{"compound": "orthorhombic NiNaGeO4", "space_group": "P212121", "method": "PBE+U", "volume [Å³/atom]": 15.0}
{"compound": "tetragonal tin cadmium oxide SnCdO2", "space_group": "P4mm", "system": "at 6 gigapascals", "method": "HSE06@PBE", "calculated direct band gap [eV]": 1.333}
{"compound": "trigonal Mg2Cd4S3Se3", "space_group": "P-3m1", "method": "DFT-r2SCAN", "formation enthalpy [eV per atom]": -0.97}
{"compound": "hexagonal titanium aluminum carbide Ti2Al3C4", "space_group": "P63/mmc", "method": "PET-MAD-S 1.6 (machine-learned potential)", "K_0 [GPa]": 174}